Calculated properties

baddeleyite (zirconium oxide), point defect Rh_Zr, charge 0, spin 1/2, about C1 symmetry, nucleus: Zr with 7 O at 2.06 to 2.28 Å, 3.41 Å from the atom with the most spin / hybrid DFT (HSE06) (remark: hardly checked against measurements for such a metal; the isotropic part is numerically unsure by about 3 MHz; the isotropic part lacks core polarization) / principal ⁹¹Zr hyperfine value (smallest in size): -4.59 MHz / principal ⁹¹Zr hyperfine value (middle in size): -4.93 MHz / principal ⁹¹Zr hyperfine value (largest in size): -7.28 MHz